Simulation summary

compound & symmetry & case & theory & remark & result \\
\hline
substitutionally Si-doped Zn$_2$SnO$_4$ (P$_{4122}$) (12.5% of Sn sites, 1.5×10²¹ cm⁻³) & - & periodic array of neutral dopants, at the undoped r2SCAN lattice, no spin-orbit coupling & HSE06 on r2SCAN geometries & not checked against measurements & conduction band velocity normalized to the undoped band's at the level one electron per dopant would reach (corrected for the dopant array's band folding) 0.99; conduction-band unfolding weight at the nominal Fermi energy for one electron per impurity 97 %; Si character of the conduction band at the Fermi level corresponding to one electron per dopant 0.6 %; projected weight of the undoped conduction band on the atom to be replaced, at the level one electron per dopant would reach 3.0 % \\
reaction Ir(C2H4)2(acac)* → Ir(C2H4)2* + acac* on Ir(211) precovered with 7.7 NH per nm² & - & 1.82 nm² cell, acac: acetylacetonate & optB88-vdW//rev-vdW-DF2 & the same calculation in rev-vdW-DF2 missed its lab check on clean surfaces' barriers; the barrier may be far too high, as the path may not begin at the reactant's lowest pose; DFT didn't follow the whole path; it binds differently on the clean surface & transition-state energy relative to that on the clean surface, both referenced to the gas phase 2.70 eV \\
C2 adsorbed on Al/Cu-terminated θ-CuAl2(101) & - & - & optB88-vdW//rev-vdW-DF2 & the same calculation in rev-vdW-DF2 missed its lab check; the surface itself rearranges & energy of formation from CH$_4$(g) and H$_2$(g) 4.07 eV \\
baddeleyite-type HfO$_2$ & - & complex formed by a Ba-for-Hf substitution and a Nb-for-Hf substitution, charge -2, spin 1/2, about C1 symmetry, nucleus: Hf with 7 O at 2.05 to 2.23 Å, 3.37 Å from the atom with the most spin & r2SCAN on HSE06 geometries & hardly checked against measurements for such a metal; the isotropic part lacks core polarization & Hf-177 isotropic HFCC 16.1 MHz; ¹⁷⁷Hf anisotropic hyperfine parameter b (A∥ = a + 2b) 0.26 MHz \\
Ti₁ on bare wurtzite ZnO(10$\bar{1}$0) & - & - & r2SCAN+rVV10 & this method missed its lab check on barriers; the adatom is metastable, as it's lower once it enters or rearranges the surface; it may sink or react before it hops; may depend on the cell and k-mesh & lowest-barrier direction's hop activation energy 1.006 eV \\
gaseous Y(NH2)(NEtMe) & - & name: amido(ethylmethylamido)yttrium & ωB97M-V//ωB97X-D3(BJ) & not checked against measurements & adiabatic ionization energy (rearranged cation) 5.09 eV \\
GaSb (F-43m) with Mg on 6.25% of the Ga sites (1.1×10²¹ cm⁻³) & - & periodic array of neutral dopants, at the undoped r2SCAN+rVV10 lattice, no spin-orbit coupling & TASK on r2SCAN geometries & not checked against measurements & hole Fermi energy measured down from the top of the valence band 0.379 eV; conduction band edge energy measured from the Fermi level 1.362 eV \\
the reaction MeCpH* → (MeCp)* + H* on Si-terminated ZrSi2(021) (axes c < a < b) & - & MeCpH: 1-methylcyclopentadiene & harmonic transition-state theory on r2SCAN+rVV10//rev-vdW-DF2 & the same calculation in rev-vdW-DF2 missed its lab check on barriers & log10 of the forward rate coefficient in s⁻¹ at 200 °C 6.4; log10 of the forward rate coefficient in s⁻¹ at 300 °C 7.7; log10 of the forward rate coefficient in s⁻¹ at 400 °C 8.7; base-10 logarithm of the per-site reverse rate constant in s⁻¹ at 300 °C and unit coverages 4.8; log10 γ at 300 °C, γ = reaction probability per gas-surface collision 0.0 \\
clean Si(001)-2×1, with its top layer of P & - & neutral Sb atom on Si's site, 2.36 nm² cell & r2SCAN+rVV10 & a carrier lies partly on the slab's underside; a state is metallic, and so sensitive to the k-mesh & change in the cell's outward dipole (with Sb in the fourth atomic layer (between the dimer rows), from the slab with Sb in the ninth atomic layer) -0.02 e Å; change in the cell's outward dipole (with Sb in the sixth atomic layer, from the slab with Sb in the ninth atomic layer) -0.04 e Å \\
β-Ga$_2$O$_3$(010) with no adsorbed species & - & band of the skeletal bend at Si bonded to three C and O (mixed with the antisymmetric Ga-O stretch of O bonded to two Ga and Si; skeletal bend at N bonded to two C and two Ga; one mode per cell) at the reacting site after the step SiMe3(NMe2) → SiMe3* + NMe2*, 1.4 nm² cell & r2SCAN+rVV10 & such values missed their lab check in r2SCAN+rVV10; the product may have lower forms & harmonic vibrational wavenumber ν̃ 491 cm^-1; harmonic frequency with H replaced by D 434 cm^-1 \\
Pd$_2$Si & P$\bar{6}$2m, hexagonal & Cl interstitial migration, on the way Cl takes a site of Pd and pushes that atom out, in the fastest direction, nearly isotropic, under 1 bar each of HCl and H2, as if the solution stayed dilute and no compound formed & RPBE + harmonic transition-state theory on rescaled r2SCAN geometries and vibrations & not checked against measurements; the whole cell distorts at a saddle, so it may depend much on the cell's size; the small cell strains the saddle, raising its energy; the barrier within one plane is at rougher settings; one hop wasn't confirmed by a DFT saddle, so a barrier may be higher; a lower path may have been missed & log₁₀ of the permeability Φ (atoms m⁻¹ s⁻¹) at 100 °C -53.1; log₁₀ of the permeability Φ (atoms m⁻¹ s⁻¹) at 400 °C -21.8; log₁₀ of the permeability Φ (atoms m⁻¹ s⁻¹) at 800 °C -6.9 \\
TaC & Fm$\bar{3}$m, cubic & I interstitial migration, at rest I takes a site of C and pushes that atom out, under 1 bar each of HI and H2, as if the solution stayed dilute and no compound formed & RPBE + harmonic transition-state theory on rescaled r2SCAN geometries and vibrations & not checked against measurements; the small cell strains the interstitial, raising its energy; the small cell strains the saddle, raising its energy; a lower path may have been missed & log₁₀ of the permeability Φ (atoms m⁻¹ s⁻¹) at 100 °C -241.8; log₁₀ of the permeability Φ (atoms m⁻¹ s⁻¹) at 400 °C -126.5; log₁₀ of the permeability Φ (atoms m⁻¹ s⁻¹) at 800 °C -73.0 \\
clean InAs(001)-β2(2×4) & - & reaction In(CH3)3(g) → In(CH3)2* + CH3* (dissociative adsorption) at the two atoms of one dimer (bare As and bare As), the dimer is a top one, 2.96 nm² cell & r2SCAN+rVV10 & - & d_In-As (new bond, final state) 2.68 Å; d_C-As (new bond, final state) 1.98 Å \\
rock salt Al0.75Sc0.25N with Ca on 4.17% of the cation sites and Si on 4.17% of the cation sites & - & stress-free, one quasi-random Al32Sc12Si2Ca2N48 cell & PBEsol & the same calculation in r2SCAN+rVV10 missed its lab check & ΔE relative to wurtzite 115.7 meV per formula unit \\
bcc W & - & vacancy-assisted diffusion of substitutional Ta on W sites, path: the lowest for long-range travel & RPBE & - & E$_{mig}$ 1.67 eV \\
AlSb & F$\bar{4}$3m, cubic & substitutional Ga on the Al site at the Sb-core 30° Shockley partial, Burgers vector 1/6⟨112⟩, line along ⟨110⟩, glide plane (111), core structure: glide set, with its core atoms paired along the line, one defect per 17.5 Å of line & HSE06 on r2SCAN geometries & not checked against measurements & ground-state charge of the core-segregated defect with E$_F$ at the middle of the band gap 0.00 e; equilibrium charge state q in the bulk for E$_F$ = E$_{VBM}$ + E$_g$/2 0.00 e \\
alpha-Al$_2$O$_3$ & R$\bar{3}$c, rhombohedral & complex formed by a F-for-O substitution and a La-for-Al substitution, charge +1, atom: Al with 5 O at 1.80 to 1.95 Å and 1 F at 2.00 Å, 2.0 Å from the defect & HSE06 ΔSCF on r2SCAN geometries & such values missed their lab check, which had only other elements & Al 2p core-level shift relative to the perfect crystal 0.74 eV \\
the reaction SiH3N(CH3)2* → SiH2N(CH3)2* + H* on Si-terminated C54-TiSi2(111) precovered with 8.8 Si per nm² & - & 1.36 nm² cell & RPBE//rev-vdW-DF2 & - & activation energy of the reverse reaction from the separately adsorbed products 1.33 eV; energy of the activated complex relative to the reactant in the gas phase 0.88 eV \\
unsaturated bond on a Ga atom bonded to three As atoms, close to the interface of Al$_2$O$_3$ on In$_{0.5}$Ga$_{0.5}$As(110) & - & 0.8 Å into the In0.5Ga0.5As from interface 2, the lower (110) face of In0.5Ga0.5As against Al2O3, total charge 0, reaction: Ga-H → bare Ga + H in a nearby bond & r2SCAN + harmonic transition-state theory & one path at one site in one model; the bonds that change differ from those named; the products have a lower arrangement; only H's modes are counted; no tunnelling; not checked against measurements & hydrogen-to-deuterium isotope effect on the backward reaction rate at 125 °C 2.0; hydrogen-to-deuterium isotope effect on the backward reaction rate at 400 °C 1.6 \\
scission of surface-bound Al(CH₃)Cl₂ into surface-bound AlCl₂ and CH₃ on the Al/Ru termination of RuAl(110) & - & - & harmonic transition-state theory on optB88-vdW//rev-vdW-DF2 & the same calculation in rev-vdW-DF2 missed its lab check on barriers & log10 of the forward rate coefficient in s⁻¹ at 200 °C 8.7; log10 of the forward rate coefficient in s⁻¹ at 300 °C 9.4; log10 of the forward rate coefficient in s⁻¹ at 400 °C 9.8; base-10 logarithm of the per-site reverse rate constant in s⁻¹ at 300 °C and unit coverages 10.7; log10 γ at 300 °C, γ = reaction probability per gas-surface collision 0.0 \\
gaseous ZnMe(nPr) & - & name: methyl(propyl)zinc & binary-encounter-Bethe (BEB) theory on G0W0 levels//ωB97X-D3(BJ) & not checked against measurements & Maxwellian-averaged ionization rate coefficient at an electron temperature of 2 eV 3.9e-16 m³/s; Maxwellian-averaged ionization rate coefficient at an electron temperature of 3 eV 3.1e-15 m³/s; Maxwellian-averaged ionization rate coefficient at an electron temperature of 5 eV 2e-14 m³/s; Maxwellian-averaged ionization rate coefficient at an electron temperature of 10 eV 1.1e-13 m³/s \\
H diffusion along the coincidence interface of Cu(111) with Al-terminated α-Al$_2$O$_3$(0001) & - & matched at 13:4 surface cells, rotated by 13.9°, Al2O3 strained by -4.2% and -4.2% & RPBE & the same calculation in r2SCAN missed its lab check; an idealized interface; the cell's two interfaces act on each other across the thin layer & H_i migration barrier, [$\bar{1}$01] direction 0.28 eV; H_i migration barrier, [1$\bar{2}$1] direction 0.28 eV \\
a-Si:H with 10 at.% H (H$_{12}$Si$_{108}$ model) & - & reaction Si-H + HBr → Si-Br + H2 of one molecule with one Si-H bond, at one 1.49 Å bond picked for a low transition state, with the attacked Si bonded to H at 1.49, Si at 2.32, Si at 2.32 and Si at 2.35 Å, and the leaving H to 1 Si & PBE0-D3(BJ) on r2SCAN+rVV10 geometries & barely checked against measurements; a learned potential made the glass; other bonds change too; some cells of the glass have a lower form; probably about 0.2 eV too low, to judge by coupled cluster on molecules; the highest of 3 saddles; a higher saddle may lie on the way & energy of the transition state with respect to the separated reactants (free molecule and glass) -0.09 eV \\
TiSi & Pnma, orthorhombic & Ru-for-Si substitution & PBEsol on r2SCAN geometries & not checked against measurements & dissolution energy of Ru with elemental bulk Ru and Si as reference states 1.82 eV \\
diamond(111), with one H on each top C atom & - & ordered monolayer of the alkene C14H28 (C-H* + R-CH=CH2 → C-CH2CH2R*, R = dodecyl), 3.65 molecules per nm², 1 per cell & rev-vdW-DF2 & this kind of calculation missed its lab check; such changes were mostly too negative & Φ$_{coated}$ − Φ$_{uncoated}$ (step in E$_{vac}$ at zero band bending) -0.39 eV \\
cubic AlAs & - & complex formed by a Be-for-Al substitution and a Te-for-As substitution, charge 0, C3v symmetry, local vibrational mode: the only one, 2-fold degenerate & HSE06 at r2SCAN's lattice & - & harmonic frequency calculated in the 64-atom host supercell with one k-point 514 cm^-1 \\
interstitial H near the interface of SiO$_2$ on the polar faces of Al$_{0.25}$Ga$_{0.75}$N & - & 3.6 Å into the amorphous SiO2 from interface 1, the metal face, (0001), of Al0.25Ga0.75N against SiO2, bonded to 1 O at charge +1, bonded to 1 Si at charge -1 & HISS & one site in one model; the defect moves or rebonds away from this site; not converged with the cell's size; its depth differs with its charge; the same calculation in HSE06 missed its lab check & energy of the +1/-1 transition level relative to the valence-band edge of Al$_{0.25}$Ga$_{0.75}$N 3.44 eV \\
reaction Si$_2$Cl$_6$* → SiCl$_2$SiCl$_3$* + Cl* on Si-terminated NiSi$_2$(111) precovered with 5.2 CO per nm² & - & 1.15 nm² cell & RPBE//rev-vdW-DF2 & the surface itself rearranges; the reactant is unbound in this method, so this means little & intrinsic activation energy of the surface step, from the adsorbed reactant 1.94 eV \\
an extra Ni atom in amorphous Hf2Si2O5N2 & - & mean over cells' lowest sites & r2SCAN & not checked against measurements; a learned potential made the glass & trap level E$_t$ − E$_v$ (2+/1+) 1.57 eV; trap level E$_t$ − E$_v$ (1+/0) 1.72 eV; trap level E$_t$ − E$_v$ (0/1−) 2.95 eV \\
Ru replacing Cu at the coincidence-site interface joining the Al-terminated (001) face of θ-CuAl$_2$ to the (001) face of TiN & - & one solute atom per 0.72 nm², matched at 1:4 surface cells, rotated by 0°, TiN strained by 0.3% and 0.3% & r2SCAN & this method missed its lab check; an idealized interface, with no sites tried inside the TiN & solute-induced change in the work of separation per solute atom in the Rice-Wang model, solute on the CuAl$_2$ side after fracture (negative = embrittling) 0.62 eV; W$_{sep}$(segregated) − W$_{sep}$(clean) per unit area, solute on the CuAl$_2$ fracture surface 0.14 J m⁻² \\
rutile GeO$_2$ & - & complex formed by an As-for-Ge substitution and a Ge vacancy, charge -2, spin 1/2, about C1 symmetry, nucleus: Ge with 6 O at 1.87 to 1.92 Å, 1.92 Å from the atom with the most spin & r2SCAN on HSE06 geometries & - & C$_Q$(⁷³Ge) 11.6 MHz; spin density integrated over the atom's Voronoi cell -0.009 electrons \\
low-density amorphous InGaZnO$_4$ (5.53 g/cm³) & - & Ga atom (bonded to 4 O; 3.09 Å from the defect) at an O vacancy holding two H (charge 0; as two H on metals; the missing O was bonded to 3 In and 1 Ga; nearest metals Ga at 1.9 Å, In at 2.3 Å, In at 2.4 Å, In at 2.8 Å and Zn at 3.3 Å) & r2SCAN & such values missed their lab check; a learned potential made the glass; includes a lasting rearrangement of the glass & C_Q(⁷¹Ga) 24.9 MHz; quadrupolar asymmetry 0.12 \\